{"compound": "SnSi5C4Ge2", "space_group": "P3m1, No. 156", "system": "neutral silicon-on-germanium antisite (3-fold site), 48-atom supercell, elemental reference states", "method": "SevenNet-l3i5 (machine-learned potential)", "remark": "doubtful: it relaxed to a cell whose proportions differ from the given one's by over 8%", "formation energy [eV]": -0.01}
{"compound": "Co3Ag3Sb2", "space_group": "P4mm, No. 99", "method": "PBEsol", "average DOS within approximately ±0.4 eV of the Fermi level [states/eV per atom]": 0.882, "spin polarization near the Fermi level [%]": -45.88, "max. atomic spin moment ms [μ_B]": 1.597}
{"compound": "Cu3Au-type TiPt3 (111) surface", "system": "4.5 Å thin film", "method": "LDA", "calculated band gap [eV]": 0.00}
{"compound": "GaAl4P5 (100) surface", "space_group": "I-4, No. 82", "system": "17.4 Å thin film", "method": "PBEsol+D3(BJ)", "CBM depth below vacuum [eV]": 4.72}
{"compound": "CsSi (001) surface", "space_group": "Cmcm, No. 63", "system": "9.7 Å thin film", "method": "PBEsol", "average DOS within approximately ±0.2 eV of the Fermi level [states/eV per atom]": 0.657}
{"compound": "NiBiP", "space_group": "Pca2_1, No. 29", "method": "r2SCAN", "remark": "doubtful: it includes the strain energy of another functional's geometry", "formation energy from the elements [eV atom⁻¹]": -0.07}
{"compound": "GaAlInN3 (11-20) surface", "space_group": "P3m1, No. 156", "system": "7.6 Å thin film", "method": "PBEsol", "⟨dNN⟩ [Å]": 2.039, "slab thickness between the outermost nuclei [Å]": 6.577, "minimum interatomic distance [Å]": 1.920}
{"compound": "CdHfAs2O8", "space_group": "I-4m2, No. 119", "system": "substitutional germanium on the arsenic site (site 1 of 2), 1 in every 6 substituted", "method": "PBE", "total magnetization of the cell [μ_B]": 1, "max. atomic spin moment ms [μ_B]": 0.134}
{"compound": "PbSi2Ge3", "space_group": "Imm2, No. 44", "method": "PBE", "ρ_calc [g/cm³]": 5.261, "⟨dNN⟩ [Å]": 2.499, "Pb–neighbour distance averaged over the 4 closest atoms [Å]": 2.682}
{"compound": "ScIn2Al3N6 (10-10) surface", "space_group": "P31m, No. 157", "system": "14.8 Å thin film", "method": "PBEsol", "⟨dNN⟩ [Å]": 1.926, "slab thickness between the outermost nuclei [Å]": 13.42, "minimum interatomic distance [Å]": 1.806}
{"compound": "rutile TiO2", "space_group": "P42/mnm", "system": "(110) surface, 9.7 Å film", "method": "PET-OMat-S (machine-learned potential)", "surface formation energy [J m-2]": 0.71, "observed": "TiO2 (rutile, P42/mnm): mean surface energy = 2.2 J/m² (calorimetry)"}
{"compound": "Na3AsSe3", "space_group": "P213", "system": "S substituting for Se, 1 in 12", "method": "SevenNet-l3i5 (machine-learned potential)", "substitution energy [eV]": -0.11}
{"compound": "defect chalcopyrite ZnGa2S4", "space_group": "I-4", "system": "Cd substituting for Zn, 1 in 5", "method": "PBEsol+D3", "remark": "doubtful: it includes the strain energy of another functional's geometry", "substitution energy [eV]": 0.37}
{"compound": "In2Ga2AsP3", "space_group": "Pm, No. 6", "method": "PBE", "formation energy from the elements [eV atom⁻¹]": -0.29}
{"compound": "δ-WN (11-20) surface", "space_group": "P-6m2, No. 187", "system": "7.1 Å thin film", "method": "PBE", "WF [eV]": 4.25, "observed": "WN (phase not stated): work function = 5 eV"}
{"compound": "LiFeP", "space_group": "P4/nmm, No. 129", "system": "substitutional antimony on the phosphorus site, 1 in every 8 substituted", "method": "PBEsol", "a-axis lattice constant [Å]": 3.681, "c-axis length [Å]": 5.921, "⟨dNN⟩ (dopant site, 4-fold coordination) [Å]": 2.469, "relative change in volume per atom [%]": 3.505}
{"compound": "CoNiB", "space_group": "Ima2, No. 46", "system": "neutral oxygen interstitial, 24-atom supercell, elemental reference states", "method": "PBEsol", "formation energy [eV]": 2.20}
{"compound": "GeSSe", "system": "neutral vacant selenium site in a sheet, 36-atom supercell, elemental reference states", "method": "PBE", "remark": "doubtful", "formation energy [eV]": -0.20}
{"compound": "WMoSeTe3", "space_group": "P3m1, No. 156", "method": "HSE06", "calculated largest energy gap near the Fermi level [eV]": 1.117, "calculated energy separation between the highest filled and lowest empty states [eV]": 1.117}
{"compound": "C40 NbSi2", "space_group": "P6222", "system": "(0001) surface, 6.6 Å film", "method": "LDA", "WF [eV]": 4.32, "observed": "NbSi2 (P6222): work function = 4.18 eV (298 K)"}
{"compound": "W3Ag (010) surface", "space_group": "Cmmm, No. 65", "system": "4.4 Å thin film", "method": "PBEsol", "surface formation energy [J m-2]": 2.51}
{"compound": "vacancy-ordered double perovskite Cs2HfCl6", "system": "neutral vacant hafnium site, 36-atom supercell", "method": "PBE", "total magnetization of the cell [μ_B]": 4, "max. atomic spin moment ms [μ_B]": 0.796}
{"compound": "CsPbICl2", "space_group": "P4/mmm", "method": "PET-OMAD-S (machine-learned potential)", "remark": "doubtful: the cell and its end members may not have kept one structure", "energy of mixing ΔE_mix (reference states: CsPbCl3 and CsPbI3, both in space group Pm-3m) [meV/atom]": 11.42}
{"compound": "GaTeCl", "space_group": "Pnnm, No. 58", "system": "two-dimensional crystal, 1L", "method": "PBE+D3(BJ)", "energy of cleavage [J m-2]": 0.26}